Cd8SeTe7 in Fmm2 by r²SCAN → E_f -0.6 eV per atom
Tl5CuO2Te in P4/mmm, no. 123 by r²SCAN → E_f -0.4 eV per atom
CdHg3PbSe5 in Imm2, no. 44 by rMS-RPBEl (remark: doubtful: it includes the strain energy of another functional's geometry) → E_f -0.3 eV per atom
Pb3AsClBr2 in P4/mmm, no. 123 by PET-OMat-S (machine-learned potential) → E_f -0.7 eV per atom
Sr2ZrHfO6 in Fm-3m by MACE-MPA-0 (machine-learned potential) → E_f -3.4 eV per atom
Li3SbO4 in I4/mmm, no. 139 by RPA@r2SCAN → E_f -2.0 eV per atom
Fr2AgF6 in Fm-3m, no. 225 by r²SCAN → E_f -2.0 eV per atom
Zr4TaC5 in I4/m, no. 87 by MS0 (remark: doubtful: it includes the strain energy of another functional's geometry) → E_f -0.8 eV per atom